{"compound": "AgMnBr3", "space_group": "C2/m", "method": "SOGGA", "remark": "doubtful", "electron effective mass [mₑ]": 1.66}
{"compound": "monoclinic Ba3Ga2Si4", "space_group": "C2/m", "system": "copper at the gallium position (Cu_Ga), 1/6 substitution", "method": "BEEF-vdW", "electronic density of states near the Fermi level (within about 0.4 eV) [states/eV per atom]": 0.427}
{"compound": "CsLiTeBr5Cl", "space_group": "P1", "method": "DFT-PBEsol", "remark": "doubtful", "orientationally averaged effective hole mass (harmonic average) [mₑ]": 5.663}
{"compound": "AuAl", "space_group": "Pnma", "system": "(010) surface, 8.8 Å film", "method": "DFT-PBEsol", "remark": "doubtful", "electronic density of states near the Fermi level (within about 0.2 eV) [states/eV per atom]": 0.263}